DFT results

r²SCAN+rVV10 shifted to the HSE06 gap gives ordered Hg0.5Cd0.5Br (space group R-3m) a long-wavelength index of refraction of 2.18, an ion-clamped dielectric constant of 4.76, an optical constant n at 589 nm of 2.31, a birefringence in the long-wavelength limit of 0.023, a birefringence (λ = 589 nm) of 0.025 and a direct absorption edge (α = 1 μm⁻¹) of 3.00 eV. r²SCAN shifted to the HSE06 gap predicts that CsNa(BH4)2 (space group R-3m) has a long-wavelength index of refraction of 1.57, an ion-clamped dielectric constant of 2.45, an optical constant n at 589 nm of 1.58, a birefringence in the long-wavelength limit of 0.001, a birefringence (λ = 589 nm) of 0.001 and an Abbe number Vd of 48.